* amorphous HfO2 surface with OH at an areal density of 6.7 nm⁻², Cl atom (in Cl4Ta; bonded to Ta, and to Hf of the surface) of the adsorbed product of the step O-H* + TaCl5 → O-TaCl4* + HCl, adsorbed at a surface density of 0.84 × 10¹⁴ per cm²: PBEsol ΔSCF on r²SCAN+rVV10 geometries (remark: not checked against measurements; one small patch, and a learned potential made the glass; the product may have lower forms) core-level Cl 2p3/2 binding-energy shift (relative to Cl bonded to Ta in gaseous TaCl5, a mean over 5 such atoms) -2.64 eV